First-principles data

formula	space group	method	result
Zn5K2P4	Cmcm, orthorhombic	r²SCAN	effective mass of holes in the a direction 0.27 m₀; hole eff. mass (b direction) 1.0 m₀; m*h,∥c 1.2 m₀
alpha-gallium orthophosphate	P3_121, trigonal	r²SCAN	effective hole mass parallel to the ab plane 17 m₀; m*h,∥c 9.7 m₀
PaYN2Se	I4mm, tetragonal	r²SCAN	effective hole mass parallel to the ab plane 0.59 m₀; m*h,∥c 1.2 m₀
Cr4Se3S3	R3, rhombohedral	r²SCAN	effective hole mass parallel to the ab plane 0.89 m₀; m*h,∥c 0.70 m₀
RbH3Cl4	R-3c	r²SCAN	effective hole mass parallel to the ab plane 24 m₀; m*h,∥c 6.1 m₀
TcNb2Ba4O12	R3m, rhombohedral	r²SCAN	effective hole mass parallel to the ab plane 5.8 m₀
HoBi2O4Cl	P4/mmm	r²SCAN	effective hole mass parallel to the ab plane 0.96 m₀; m*h,∥c 1.3 m₀
C15H11Br2N3Zn	C2/c, monoclinic	r2SCAN+rVV10	effective hole mass along a direction tilted 19° from the c axis 7.4 m₀; hole eff. mass (b direction) 8.3 m₀; mh* (19° from a*) 44 m₀
C14H10O2N2Cl2	P-1, triclinic	r2SCAN+rVV10	mh at 3° to the (001) plane normal 0.93 m₀; hole eff. mass (b direction) 6.6 m₀; mh* (2° from a*) 27 m₀
YScW2N6	C2/c	r²SCAN	mh at 15° to the (001) plane normal 0.68 m₀; hole eff. mass (15° from a) 1.3 m₀; hole eff. mass (b direction) 1.8 m₀
UHSI	R3m, rhombohedral	r2SCAN+rVV10	effective hole mass parallel to the ab plane 4.5 m₀
Ni2SrTeO6	R3, rhombohedral	r2SCAN+U	effective hole mass parallel to the ab plane 42 m₀